{"formula": "rearranged form of bare monoclinic ZrO2(001), after replacing 2.8 O per nm² by S", "case": "reaction O(surface) + H2S(g) → S(surface) + H2O(g), 1.07 nm² cell", "xc": "HSE06//r²SCAN+rVV10", "remark": "not checked against measurements", "ΔEr averaged over coverage from 0 to this value [eV]": -0.20, "coverage-averaged reaction energy, 0.9 nm⁻² → this coverage [eV]": -0.17}
{"formula": "initially unpassivated ZrN(100) with chlorine adsorbed to an areal density of 14.3 atoms/nm²", "case": "reaction Cl(g) → Cl(surface), lateral cell area of 0.84 nm²", "xc": "r²SCAN+rVV10", "remark": "not checked against measurements; a rebuilt layer, which a real surface needn't reach; its electronic state is in doubt; the slab may be too thin; this coverage is unstable against its neighbours, or a lower structure was missed", "ΔEr averaged over coverage from 0 to this value [eV]": -3.78}
{"formula": "initially unpassivated rhodium (100) surface with iodine adsorbed to an areal density of 3.5 atoms/nm²", "case": "reaction I(g) → I(surface), lateral cell area of 1.15 nm²", "xc": "r²SCAN+rVV10", "remark": "this method missed its lab check; its electronic state is in doubt; r2SCAN+rVV10's magnetism here may be an artefact", "ΔEr averaged over coverage from 0 to this value [eV]": -4.05}
{"formula": "initially bare Al(100), after adsorbing 9.4 Br per nm²", "case": "reaction Br(g) → Br(surface), 1.27 nm² cell", "xc": "r²SCAN+rVV10", "remark": "this method missed its lab check; a rebuilt layer, which a real surface needn't reach", "ΔEr averaged over coverage from 0 to this value [eV]": -3.15}
{"formula": "initially bare bixbyite Y2O3(111), after replacing 0.5 O per nm² by 2 Br each", "case": "reaction O(surface) + 2 HBr(g) → 2 Br(surface) + H2O(g), 1.94 nm² cell", "xc": "(RPA+rSE)@PBEsol//r²SCAN+rVV10", "remark": "not checked against measurements; rSE may overbind here", "ΔEr averaged over coverage from 0 to this value [eV]": -3.78}
{"formula": "W(110), with half a layer of O in threefold hollows (2×1), after adsorbing 10.6 F per nm²", "case": "reaction 1/2 F2(g) → F(surface), 1.13 nm² cell", "xc": "rev-vdW-DF2//r²SCAN+rVV10", "remark": "r2SCAN+rVV10 missed its lab check; a rebuilt layer, which a real surface needn't reach", "ΔEr averaged over coverage from 0 to this value [eV]": -3.49, "coverage-averaged reaction energy, 7.1 nm⁻² → this coverage [eV]": -3.21}
{"formula": "initially unpassivated cobalt (0001) surface with chlorine adsorbed to an areal density of 14.3 atoms/nm²", "case": "reaction Cl(g) → Cl(surface), lateral cell area of 0.63 nm²", "xc": "rev-vdW-DF2//r²SCAN+rVV10", "remark": "r2SCAN+rVV10 missed its lab check; a rebuilt layer, which a real surface needn't reach", "ΔEr averaged over coverage from 0 to this value [eV]": -2.93}
{"formula": "Cl adsorbed on clean diamond C(100)-2×1 with unbuckled dimers, 4.0 atoms/nm²", "case": "reaction HCl(g) → Cl(surface) + 1/2 H2(g), lateral cell area of 1.01 nm²", "xc": "HSE06//r²SCAN+rVV10", "remark": "r2SCAN+rVV10 missed its lab check on metals; r2SCAN+rVV10's magnetism here may be an artefact", "ΔEr averaged over coverage from 0 to this value [eV]": -1.07}
{"formula": "Si(111)-F surface with 1.7 nm⁻² of additional adsorbed F on top of one F per top Si atom", "case": "reaction HF(g) → F(surface) + 1/2 H2(g), lateral cell area of 1.15 nm²", "xc": "rev-vdW-DF2//r²SCAN+rVV10", "remark": "r2SCAN+rVV10 missed its lab check on metals; a rebuilt layer, which a real surface needn't reach", "ΔEr averaged over coverage from 0 to this value [eV]": -0.50}
{"formula": "4H-SiC(000-1), with one H on each top C atom, after replacing 1.0 H per nm² by F", "case": "reaction H(surface) + HF(g) → F(surface) + H2(g), 0.98 nm² cell", "xc": "HSE06//r²SCAN+rVV10", "remark": "r2SCAN+rVV10 missed its lab check on metals; on the hexagonally stacked one of this polytype's two terraces", "ΔEr averaged over coverage from 0 to this value [eV]": 1.58}
{"formula": "GaN(10-10) with one OH on each top Ga and one H on each top N, after 2.0 OH per nm² are replaced by Cl", "case": "reaction OH(surface) + 1/2 Cl2(g) → Cl(surface) + 1/2 O2(g) + 1/2 H2(g), lateral cell area of 0.99 nm²", "xc": "r²SCAN+rVV10", "remark": "not checked against measurements", "ΔEr averaged over coverage from 0 to this value [eV]": 0.97}
{"formula": "Ir(111) precovered with 0.25 ML O at fcc hollow sites in a (2×2) arrangement, plus 3.9 adsorbed F per nm²", "case": "reaction 1/2 F2(g) → F(surface), lateral cell area of 1.02 nm²", "xc": "RPBE//r²SCAN+rVV10", "remark": "r2SCAN+rVV10 missed its lab check", "ΔEr averaged over coverage from 0 to this value [eV]": -2.18}